With HISS, we obtain for a (010) slab of TiCoNi4Al4 (Cm, monoclinic) (8.1 Å thick film) a computed bandgap of 0.00 eV.
Calculations on TaTi3Mo2Pt2 (I4mm, tetragonal) with r2SCAN+SOC (remark: doubtful: it includes the strain energy of another functional's geometry) yield an alloy formation enthalpy from the P4/mmm parent compounds Ti2MoPt and Ta2MoPt of -17.71 meV/atom.
With HSE06 hybrid DFT, we obtain for rhodium substituting for palladium (Rh_Pd) (site 1 of 7) in Pd14ZnAs (Amm2, orthorhombic) (sublattice concentration 1/28) (remark: doubtful: it includes the strain energy of another functional's geometry) a substitution energy of 0.67 eV.
Calculations on manganese substituting for tantalum (Mn_Ta) in TaZn3 (P4/mmm, tetragonal) (sublattice concentration 1/8) with BEEF-vdW yield an average DOS within approximately ±0.4 eV of the Fermi level of 0.299 states/eV per atom, a spin polarization near the Fermi level of 7.29 %, a total spin moment m_s of the cell of 3.247 Bohr magnetons and a largest single-site spin moment (m_max) of 3.102 Bohr magnetons.
With HSE06 hybrid DFT, we obtain for a (101) slab of HfCuGe2 (P4/nmm, tetragonal) (3.5 Å thick film) (remark: doubtful: it includes the strain energy of another functional's geometry) a surface energy σ of 1.53 J/m2.
Calculations on Al2BiSbO8 (Cmmm, orthorhombic) with HSE06 hybrid DFT (remark: doubtful) yield a computed widest DOS gap near the Fermi level E_F of 2.108 eV.
With HSE06 hybrid DFT, we obtain for a (10-10) slab of BaPdAg2Ga4 (R-3m, rhombohedral) (5.1 Å thick film) (remark: doubtful) an average DOS within approximately ±0.2 eV of the Fermi level of 0.390 states/eV per atom.
With TM, we obtain for Si substituting for Pt (4-fold site) in Pd3Pt2NiGe3 (Pm) (1 in 8) (remark: doubtful: it includes the strain energy of another functional's geometry) a substitution energy of 2.10 eV.